Calculations on the reaction of [BF₃(OH)]⁻ with HF in water to give [BF₄]⁻ and H₂O with ωB97M-V/SMD//B3LYP-D4 with 12 explicit outer waters plus a DLPNO-CCSD(T) correction found without them (remark: not checked against measurements, and ωB97M-V/SMD's mean absolute error on binding constants is 1.8 log units) yield a log_10 K (25 °C) of 3.3.
Calculations on [MoO₄]²⁻ + H₂O₂ ⇌ [MoO₃(O₂)]²⁻ + H₂O in water (ligand, in any protonation state: peroxide) with LC-ωPBE-D3(BJ)/SMD//B3LYP-D4 with no outer waters (remark: not checked against measurements, and ωB97M-V/SMD's mean absolute error on binding constants is 8.1 log units) yield a log_10 K (25 °C) of 1.8.
With r²SCAN-D4/SMD//B3LYP-D4 with 12 explicit outer waters, we obtain for the reaction of [Ti(OH)₄(H₂O)₂] with C₃H₄O₄ in water to give [TiO(C₃H₂O₄)(H₂O)₃] and 2 H₂O (ligand, in any protonation state: malonate) (remark: not checked against measurements, and ωB97M-V/SMD's mean absolute error on binding constants is 1.8 log units) a log_10 K (25 °C) of 9.4.
Calculations on [WOCl(OH)₂(H₂O)₂](aq) + H⁺(aq) + Cl⁻(aq) = [WOCl₂(OH)(H₂O)₂](aq) + H₂O with r²SCAN-D4/SMD//B3LYP-D4 with no outer waters and a literature proton hydration energy (remark: not checked against measurements, and ωB97M-V/SMD's mean absolute error on binding constants is 8.1 log units) yield a log_10 K (25 °C) of 6.6.
With PBE0-D3(BJ)/SMD//B3LYP-D4 with no outer waters, we obtain for the aqueous ligand substitution [TiF₂(OH)₂(H₂O)₂] + HF → [TiF₃(OH)(H₂O)₂] + H₂O (remark: not checked against measurements, and ωB97M-V/SMD's mean absolute error on binding constants is 8.1 log units) a log_10 K (25 °C) of 8.5.
With r²SCAN-D4/SMD//B3LYP-D4 with 12 explicit outer waters, we obtain for the aqueous equilibrium [WO2(C2H4O2)(OH)2(H2O)] + C2H4O2 ⇌ [WO2(C2H4O2)2(OH)2] + H2O (ligand, in any protonation state: acetate) (remark: not checked against measurements, and ωB97M-V/SMD's mean absolute error on binding constants is 1.8 log units) a log_10 K (25 °C) of -2.3.
With DLPNO-CCSD(T)/CBS//B3LYP-D4 plus ωB97M-V/SMD solvation with no outer waters, we obtain for the reaction of [As(OH)₃] with C₄H₆O₆ in water to give [As(C₄H₄O₆)(OH)] and 2 H₂O (ligand, in any protonation state: L-tartrate) (remark: not checked against measurements, and ωB97M-V/SMD's mean absolute error on binding constants is 8.1 log units) a log_10 K (25 °C) of 2.3.
Calculations on the aqueous equilibrium [ZrCl3(OH)(H2O)2] + Cl⁻ + H⁺ ⇌ [ZrCl4(H2O)2] + H2O with DLPNO-CCSD(T)/CBS//B3LYP-D4 plus ωB97M-V/SMD solvation with no outer waters and a literature proton hydration energy (remark: not checked against measurements, and ωB97M-V/SMD's mean absolute error on binding constants is 8.1 log units) yield a log_10 K (25 °C) of 5.0.
Calculations on the aqueous equilibrium [SiO2(OH)2]²⁻ + C6H5NO2 ⇌ [SiO2(C6H4NO2)(OH)]²⁻ + H2O (ligand, in any protonation state: picolinate) with PBE0-D3(BJ)/SMD//B3LYP-D4 with 12 explicit outer waters (remark: not checked against measurements, and ωB97M-V/SMD's mean absolute error on binding constants is 1.8 log units) yield a log_10 K (25 °C) of -10.0.
With ωB97M-V/SMD//B3LYP-D4 with no outer waters, we obtain for the aqueous equilibrium [NbO(OH)3(H2O)2] + C2H8O7P2 ⇌ [NbO(C2H6O7P2)(OH)(H2O)2] + 2 H2O (ligand, in any protonation state: 1-hydroxyethane-1,1-diphosphonate) (remark: not checked against measurements, and ωB97M-V/SMD's mean absolute error on binding constants is 8.1 log units) a log_10 K (25 °C) of 13.8 and a standard free energy of reaction (ΔG°_r, 25 °C) of -78.9 kJ/mol.
With ωB97M-V/SMD//B3LYP-D4 with 12 explicit outer waters, we obtain for the reaction of [VO₂(OH)₂]⁻ with C₂H₅NO₂ in water to give [VO₂(C₂H₄NO₂)(OH)]⁻ and H₂O (ligand, in any protonation state: glycinate) (remark: not checked against measurements, and ωB97M-V/SMD's mean absolute error on binding constants is 1.8 log units) a log_10 K (25 °C) of -1.8 and a standard free energy of reaction (ΔG°_r, 25 °C) of 10.3 kJ/mol.
Calculations on the aqueous complexation of [Zr(H₃SiO₄)(OH)₃(H₂O)₂] by H₄SiO₄ to produce [Zr(H₃SiO₄)₂(OH)₂(H₂O)₃] (ligand, in any protonation state: silicate) with LC-ωPBE-D3(BJ)/SMD//B3LYP-D4 with no outer waters (remark: not checked against measurements, and ωB97M-V/SMD's mean absolute error on binding constants is 8.1 log units) yield a log_10 K (25 °C) of -0.8.